Simulation summary

Formula	Symmetry	Theory	Result
YMgFe2O6	No. 1	r2SCAN+U	minimum iron–oxygen bond distance d_min 1.84 angstrom; minimum magnesium–oxygen bond distance d_min 2.05 angstrom; minimum yttrium–oxygen bond distance d_min 2.23 angstrom
Y6Mg5Sn	No. 65	r²SCAN	4d-projected electron count per Y site in the occupied bands 2.4; centre of gravity of the occupied Y 4d states with respect to the Fermi energy -1.21 eV; 5s-projected electron count per Sn site in the occupied bands 1.4; centre of gravity of the occupied Sn 5s states with respect to the Fermi energy -7.65 eV; 5p-projected electron count per Sn site in the occupied bands 3.4; centre of gravity of the occupied Sn 5p states with respect to the Fermi energy -2.31 eV